Crystal & Space group & Theory & Result \\
\hline
Zr3Co3Ge2Si & P-6 & PET-OMat-S (machine-learned potential) & lowest optical phonon frequency at Γ (imaginary shown as negative) 63.79 1/cm \\
hexagonal RhW & P$\bar{6}$m2 & SevenNet-0 (machine-learned potential) & bulk elastic modulus 301 GPa \\